Ba₃CoMn₂O₉ in #12 by r²SCAN+U -> a-axis electron effective mass 8.1 m0, m_e*[010] 8.3 m0
HfTaMn₄ in #187 by r²SCAN -> average QTAIM charge of Hf 1.28 e, average QTAIM charge of Ta 0.41 e, average QTAIM charge of Mn -0.42 e
Sr₃MgPd₈ in #160 by r²SCAN -> average volume per atom 19.4 A^3/atom
Nb₉O₂₁(PO₄) in #5 by r²SCAN -> effective mass of holes in the b direction 2.3 m0, hole effective mass along a* 4.8 m0, effective mass of holes in the c direction 5.0 m0
MgAg₆Al₂ in #15 by r²SCAN -> Al quadrupolar coupling constant C_Q (absolute value) 1.64 MHz, highest-frequency Al NQR line 0.473 MHz
Sc₃MnPd₂ in #47 by r²SCAN -> enthalpy of formation -0.62 eV atom⁻¹
Li3Al2 in R-3m by r²SCAN -> intraband plasma frequency 5.35 eV, RMS Fermi velocity 9.78 ×10⁵ m/s, λ × ρ_0 16.9 ×10⁻¹⁶ Ω m², minimum plasma energy ħω_p 5.14 eV, ħω_p (max) 5.45 eV, ρ × λ (best axis) 16.1 ×10⁻¹⁶ Ω m²
RhIrB in #11 by r²SCAN -> mean Bader atomic volume of rhodium 13.9 Å³, mean Bader atomic volume of iridium 15.5 Å³, mean Bader atomic volume of boron 5.9 Å³
Ba₂CaBi₂ in #72 by r²SCAN+rVV10 -> electron effective mass m_n* (density of states) 0.39 m0, conduction-band effective DOS at 300 K 6e+18 cm⁻³, gap to the next-higher conduction band 0.08 eV, hole effective mass m_h* 0.36 m0, valence band DOS mass 0.49 m0, VB effective density of states at 300 K 8.6e+18 cm⁻³
MnRh₃Al₄ in #47 by r²SCAN -> ρλ product along the least favorable axis 43.8 ×10⁻¹⁶ Ω m²
LiCm₂RuO₆ in #14 by r²SCAN -> mean Bader atomic volume of lithium 2.9 Å³, mean atomic basin volume of curium from Bader analysis 16.1 Å³, mean Bader atomic volume of ruthenium 9.6 Å³, mean Bader atomic volume of oxygen 12.2 Å³
LaAu₂Zn₅ in #71 by r²SCAN -> spectral extent of optical hyperbolicity 0.00 eV, average imaginary part of the interband relative permittivity (800–2500 nm) 41
Na₂TbWO₄(PO₄) in #73 by r²SCAN (remark: 4f levels left out) -> hull distance 25 meV atom⁻¹, ρ 4.82 g/cm^3, E_form (SOC) -2.754 eV atom⁻¹
PtIn₆Ga₂O₈ in #225 by r²SCAN -> electron band mass 0.14 m0
Cs3Bi2F9 in P321 by r²SCAN shifted to the HSE06 gap -> direct absorption onset at α = 1 μm⁻¹ 5.95 eV, theoretical absorption threshold measured from the band-gap energy 0.11 eV, direct absorption onset at α = 10 μm⁻¹ 6.01 eV, direct absorption coefficient at 589 nm 0.00 per μm, ideal PCE at 0.5 μm absorber thickness (direct transitions only) 0.0 %
filled skutterudite NdOs₄Sb₁₂ by r²SCAN -> real part of the dielectric function at 633 nm 16, absorptive part ε_2 of the complex permittivity for 633 nm light 16
MgZrPd in P-62m by r²SCAN -> elastic modulus c11 139 GPa, elastic modulus c12 90.1 GPa, elastic modulus c13 102 GPa, elastic modulus c33 114 GPa, elastic modulus c44 44.1 GPa
SrPdSn₂ in #63 by r²SCAN -> number of electrons in occupied 4d states per Pd atom 9.4, occupied Pd 4d band center relative to the Fermi level -3.33 eV, number of electrons in occupied 5s states per Sn atom 1.5, occupied Sn 5s band center relative to the Fermi level -7.44 eV, number of electrons in occupied 5p states per Sn atom 3.0, occupied Sn 5p band center relative to the Fermi level -2.55 eV
CsPd2F5 in Imma by r²SCAN shifted to the HSE06 gap -> static refractive index n(0) 1.78, ε_∞ 3.15, n(589 nm) 1.85, static electronic birefringence 0.094, optical birefringence at 589 nm 0.109, direct absorption onset at α = 1 μm⁻¹ 2.76 eV
TlNpH₂Br₈ in #2 by r²SCAN+rVV10 -> largest magnetic moment from the spin density integrated over an atomic sphere 2.39 μ_B
Rh2PdPt3 in P4/mmm by r²SCAN -> enthalpy of formation -0.03 eV atom⁻¹
Li₂ZrTeO₆ in #146 by r²SCAN -> number of electrons in occupied 4d states per Zr atom 1.8, occupied Zr 4d band center relative to the valence band maximum -2.98 eV, number of electrons in occupied 5s states per Te atom 0.7, occupied Te 5s band center relative to the valence band maximum -8.90 eV, number of electrons in occupied 5p states per Te atom 1.2, occupied Te 5p band center relative to the valence band maximum -5.04 eV
Nb₅IrPt₄ in #123 by r²SCAN -> imaginary part of the interband dielectric function at 0.5 eV 51, imaginary part of the interband dielectric function at 0.75 eV 36, imaginary part of the interband dielectric function at 1 eV 31, imaginary part of the interband dielectric function at 1.25 eV 31, imaginary part of the interband dielectric function at 1.5 eV 36, imaginary part of the interband dielectric function at 2 eV 33
LiNO₂·H₂O in #14 by r²SCAN+rVV10 shifted to the HSE06 gap -> direct absorption onset at α = 1 μm⁻¹ 4.86 eV, theoretical absorption threshold measured from the band-gap energy 0.06 eV, direct absorption onset at α = 10 μm⁻¹ 6.62 eV, direct absorption coefficient at 589 nm 0.00 per μm, ideal PCE at 0.5 μm absorber thickness (direct transitions only) 0.0 %